PbSnAs2 [R3m] | PET-OMAD-S+D3(BJ) (machine-learned potential) | lowest optical phonon at the zone centre (negative if imaginary): 23.79 cm⁻¹
Hg3S2Se [P-3m1] | MACE-MPA-0 (machine-learned potential) | lowest optical phonon at the zone centre (negative if imaginary): -112.7 cm⁻¹
trigonal Ga3PAsSb [P3m1, trigonal] | PET-MAD-S 1.6 (machine-learned potential) | lowest optical phonon at the zone centre (negative if imaginary): 52.96 cm⁻¹
rhombohedral Pt3CoAl4 [R3, rhombohedral] | PET-OMat-S (machine-learned potential) | lowest optical phonon at the zone centre (negative if imaginary): 92.75 cm⁻¹
tetragonal In2PAs [P-4m2, tetragonal], uniaxial strain ε = +1% along [001] | SevenNet-l3i5+D3(BJ) (machine-learned potential) | lowest optical phonon at the zone centre (negative if imaginary): 62.18 cm⁻¹
hexagonal LiPbSi [P63/mmc, hexagonal], at the lattice parameters of LiPbGe | DFT (PBEsol) | lowest optical phonon at the zone centre (negative if imaginary): 33.44 cm⁻¹
InGa3Sb4 [Amm2] | SevenNet-0 (machine-learned potential) | lowest optical phonon at the zone centre (negative if imaginary): 41.59 cm⁻¹
cubic YSn3 [Pm-3m, cubic] | DFT-LDA | lowest optical phonon at the zone centre (negative if imaginary): 77.19 cm⁻¹
wurtzite AlN [P63mc], +3% biaxial strain in the (0001) plane | r2SCAN meta-GGA | lowest optical phonon at the zone centre (negative if imaginary): 259.0 cm⁻¹ | mean electronic relative permittivity: 4.280; vs experiment: unstrained AlN (P63mc): electronic permittivity = 4.6
monoclinic Cs2O6IBr [Cm, monoclinic] | DFT (PBEsol) | lowest optical phonon at the zone centre (negative if imaginary): 52.09 cm⁻¹ | mean electronic relative permittivity: 3.338 | long-wavelength refractive index (mean over directions): 1.827
HfZrO4 [P-4m2] | r2SCAN+D3(BJ)+SOC | lowest optical phonon at the zone centre (negative if imaginary): 86.72 cm⁻¹
dhcp Al [P63/mmc], +1% biaxial strain in the (0001) plane | PET-OMat-S (machine-learned potential) | lowest optical phonon at the zone centre (negative if imaginary): 76.37 cm⁻¹
trigonal Co2Cu [P-3m1, trigonal] | EAM (force field) | lowest optical phonon at the zone centre (negative if imaginary): 102.8 cm⁻¹
cassiterite (SnO2), -3% isotropic strain within the (001) plane | PW91 | lowest optical phonon at the zone centre (negative if imaginary): -36.66 cm⁻¹
monoclinic CoNi3GeSi3 [Pm, monoclinic] | PET-OMat-S (machine-learned potential) | lowest optical phonon at the zone centre (negative if imaginary): 137.7 cm⁻¹
rhombohedral SnSi3 [R3m, rhombohedral] | DFT (PBE) | lowest optical phonon at the zone centre (negative if imaginary): 77.25 cm⁻¹
trigonal Sn4SiSe10 [P-3m1, trigonal] | MACE-MPA-0+D3(BJ) (machine-learned potential) | lowest optical phonon at the zone centre (negative if imaginary): 11.32 cm⁻¹
SnHgS2 [P-4m2] | PET-OMat-S (machine-learned potential) | lowest optical phonon at the zone centre (negative if imaginary): 16.39 cm⁻¹
monoclinic HfTiPt2S8 [C2/m, monoclinic] | PET-MAD-S 1.6 (machine-learned potential) | lowest optical phonon at the zone centre (negative if imaginary): -76.80 cm⁻¹
sylvanite AuAgTe4, uniaxial strain ε = +1.5% along [010] | DFT (PBEsol) | lowest optical phonon at the zone centre (negative if imaginary): 46.95 cm⁻¹
CuAu-I ordered InGaAs2 | revPBE | lowest optical phonon at the zone centre (negative if imaginary): 60.77 cm⁻¹
TiGeO4 [Cmmm], on the lattice of SnGeO4 | DFT (PBEsol) | lowest optical phonon at the zone centre (negative if imaginary): -173.7 cm⁻¹
cuprite Cu2O | AM05 | lowest optical phonon at the zone centre (negative if imaginary): 55.75 cm⁻¹
HfZrSi8C10 [Cm] | PET-OMat-S (machine-learned potential) | lowest optical phonon at the zone centre (negative if imaginary): 125.4 cm⁻¹
rhombohedral TlInP2 [R3m, rhombohedral] | DFT (PBEsol) | lowest optical phonon at the zone centre (negative if imaginary): 43.16 cm⁻¹
hexagonal SrCaPt10 [P6/mmm, hexagonal] | PET-MAD-S 1.6 (machine-learned potential) | lowest optical phonon at the zone centre (negative if imaginary): 53.12 cm⁻¹
hexagonal GaP [P63/mmc, hexagonal] | rVV10 | lowest optical phonon at the zone centre (negative if imaginary): -128.7 cm⁻¹
orthorhombic MoAg [Cmmm, orthorhombic], uniaxial strain ε = -1.2% along [100] | DFT (PBEsol) | lowest optical phonon at the zone centre (negative if imaginary): 76.78 cm⁻¹
rhombohedral MgPbSSe [R3m, rhombohedral], -2.4% equibiaxial strain in (11-20), other strain components zero | DFT (PBE) | lowest optical phonon at the zone centre (negative if imaginary): 74.95 cm⁻¹
hexagonal ZnIn2GeO6 [P-6m2, hexagonal] | MACE-MPA-0 (machine-learned potential) | lowest optical phonon at the zone centre (negative if imaginary): 58.77 cm⁻¹
BaSrZr2O6 [Amm2] | MACE-MPA-0 (machine-learned potential) | lowest optical phonon at the zone centre (negative if imaginary): -38.94 cm⁻¹
monoclinic LiBiO3 [C2/m, monoclinic] | MACE-MPA-0 (machine-learned potential) | lowest optical phonon at the zone centre (negative if imaginary): 85.05 cm⁻¹